First-principles data

compound & space group & system & functional & remark & result \\
\hline
BaPaN2 & P4/nmm & - & r2SCAN+rVV10 & the magnetic order is undecided & magnetic moment 0.22 μB/atom \\
Zn$_{2}$CuNi$_{12}$V & P4/mmm & (221) face & r²SCAN & - & surface energy 2.10 J/m2 \\